* tetragonal ZnPtY2 [No. 123]: HSE cell volume per atom 21.9 Å³/atom
* cubic Co7W [No. 225]: r²SCAN cell volume per atom 11.1 Å³/atom
* tetragonal SnNd2LaO [No. 123]: HSE net magnetization 1.56 μ_B/atom
* rhombohedral ordered Cs0.5Rb0.5BrCl2 [No. 166]: r²SCAN bulk modulus B_0 14 GPa
* NiPtSe2 [Pnnm], on the lattice of NiPdSe2: r²SCAN DOS near E_F (about ±0.2 eV) 0.486 states/eV per atom
* cubic Ni2GeS4 [No. 227]: PET-OMat-S (machine-learned potential) cell volume per atom 17.2 Å³/atom
* rhombohedral InCuSi2O6 [No. 146], under biaxial strain of +1% in the (0001) plane, other dimensions fixed: GW (G₀W₀@r2SCAN) calculated smallest valence-to-conduction band gap at the same k-point 2.214 eV
* Co3NiAl4 [P3m1]: LDA net magnetization 0.45 μ_B/atom
* monoclinic WTaS5 [No. 15], P = 4.5 GPa: r²SCAN DOS near E_F (about ±0.4 eV) 0.481 states/eV per atom
* orthorhombic Ag2KPSe4 [No. 23]: rSCAN (remark: doubtful: it includes the strain energy of another functional's geometry) enthalpy of formation -0.46 eV per atom
* Cd2Mg6S5Te3 [P3m1], -1% biaxial strain in the (0001) plane: r²SCAN calculated bandgap energy 0.92 eV
* tetragonal CeOF [No. 129]: SevenNet-l3i5 (machine-learned potential) enthalpy of formation -3.59 eV per atom
* cubic PbMgBa6O2 [No. 225], under biaxial strain of +2% in the (001) plane, other dimensions fixed: r2SCAN+rVV10 DOS near E_F (about ±0.2 eV) 0.883 states/eV per atom, E_strain 6.185 meV atom⁻¹, mean in-plane stress (negative in compression) 1.396 GPa
* tetragonal Ca4Sr4Ba [No. 139]: SevenNet-l3i5 (machine-learned potential) bulk modulus B_0 14 GPa
* LiTiCoSn [F-43m]: HSE cell volume per atom 13.7 Å³/atom
* trigonal Ni3In3Co4 [No. 156]: GGA-PBEsol enthalpy of formation 0.40 eV per atom